First-principles data

[DFT-r2SCAN] O7 Sb2 Sn2 (C2/m, #12): heat of formation = -1.35 eV/atom
[optB86b-vdW] LaCrH6 (R-3m) (remark: not the ground state): heat of formation = -0.21 eV/atom
[DFT-PBEsol] PdPb3P4 (I-42m): heat of formation = 0.12 eV/atom
[DFT-PBEsol] Cu1 Lu1 P2 (P4/nmm, #129): heat of formation = -0.92 eV/atom
[SCAN+rVV10] Cd2 O8 Sn3 (C2/m, #12) (remark: doubtful: it includes the strain energy of another functional's geometry): heat of formation = -1.70 eV/atom
[DFT-PBEsol] Ca1 F2 I2 Rb2 (I4/mmm, #139): heat of formation = -2.49 eV/atom
[DFT-PBEsol] Ag1 In2 Ni3 Zr2 (P4̄m2, #115): heat of formation = -0.36 eV/atom
[DFT-HSE06] Ge2 Ir3 Si2 Zr1 (Pm, #6): heat of formation = -0.53 eV/atom